Calculated properties

LaNi$_3$B (space group Imma, no. 74)
functional: r2SCAN
electrons per atom (filled shells, La 5d): 2.3
band centre from the Fermi level (filled shells, La 5d): -2.56 eV
electrons per atom (filled shells, La 4f): 0.2
band centre from the Fermi level (filled shells, La 4f): -1.85 eV
electrons per atom (filled shells, Ni 3d): 8.8
band centre from the Fermi level (filled shells, Ni 3d): -2.11 eV